Computed values

| crystal | space group | case | theory | calculated band gap [eV] |
|---|---|---|---|---|
| N4 Os1 Ru1 | P2/m | superlattice with a 1 + 1 repeat | PBEsol | 0.00 |
| Ca1 Cu2 Ge2 La1 Si2 | Cm | superlattice with a 2 + 2 repeat | HSE06 | 0.00 |
| ordered Mg2Zn1.5Cd1.5Co | R-3m | superlattice with a 1 + 1 repeat | HSE06 | 0.00 |
| Ge3 Si1 Ta1 Zr1 | Pmm2 | superlattice with a 1 + 1 repeat | LDA (VWN) | 0.00 |